Computed values

TASK predicts that near-interface V_O, amorphous Al2O3 on 1L MoS2 (at a depth of 6.2 Å in amorphous Al2O3 from interface 1, 3-fold coordinated by Al) (remark: one site in one model; shallow levels aren't counted; a nearby site is lower; a lower state of another sort isn't counted; includes a wider rearrangement of the stack; a lower structure may be missing) has a stable charge state q for all Fermi levels in the gap of the MoS2 monolayer of 2 e.